crystal, case, functional, remark, result
otherwise H-covered Si(001)-2×1, "reaction SnH3* + H* → SnH2* + H2(g) (elimination from an adsorbed fragment; the group's H leaves with the other site's H) at the two atoms of one dimer (Ge-SnH3 and Ge-H), 2.36 nm² cell", transition-state theory on HSE06-D3(BJ)//r²SCAN+rVV10, not checked against measurements, log₁₀(k/s⁻¹) for barrier crossing at 400 °C 1.1; log₁₀(k/s⁻¹) for barrier crossing at 600 °C 4.1; log₁₀(k/s⁻¹) for barrier crossing at 800 °C 5.9; log₁₀(k/s⁻¹) for barrier crossing at 1000 °C 7.2
AlN(10-10) surface with every top-layer Al capped by one NH2 and every top-layer N capped by one H, "reaction N-AlMe2* + NH3 → N-AlMe(NH2)* + CH4 (co-reactant's ligand exchange; following N-H* + AlMe3 → N-AlMe2* + CH4; the grafted Al is bonded to one N and one NH2 of the surface), in-plane supercell area 0.93 nm²", transition-state theory on r²SCAN+rVV10, this method missed its lab check on barriers; a higher saddle may lie on the way, "log₁₀ of the first-order rate constant for reaction from the adsorbed state, in s⁻¹, at 300 °C -0.2; log₁₀ of the first-order rate constant for reaction from the adsorbed state, in s⁻¹, at 400 °C 1.7"
β-phase Si3N4 (0001) surface functionalized with NH2 at 6.0 groups/nm² and NH at 6.0 groups/nm², "etch step (*N)2(*NH)Si(OH) + HF(g) + H2O(g) → (*N)2(*NH)SiF + H2O(g) + H2O(g) (HF replacing OH, with H2O as the proton's relay), A_cell = 1.50 nm²", transition-state theory on rev-vdW-DF2//r²SCAN+rVV10, r2SCAN+rVV10 missed its lab check on barriers; a higher saddle may lie on the way, base-10 logarithm of the first-order rate constant in s⁻¹ for reaction of the adsorbed reactant at 25 °C -15.1; base-10 logarithm of the first-order rate constant in s⁻¹ for reaction of the adsorbed reactant at 250 °C -3.7; base-10 logarithm of the first-order rate constant in s⁻¹ for reaction of the adsorbed reactant at 600 °C 2.3
H-covered Si(110), "reaction SiCl2(g) + H* → SiHCl2* (insertion in a surface bond) at a surface Si atom, 1.25 nm² cell", transition-state theory on r²SCAN+rVV10, not checked against measurements, "log₁₀ of the first-order rate constant for reaction from the adsorbed state, in s⁻¹, at 800 °C 9.6; log₁₀ of the first-order rate constant for reaction from the adsorbed state, in s⁻¹, at 1000 °C 10.0"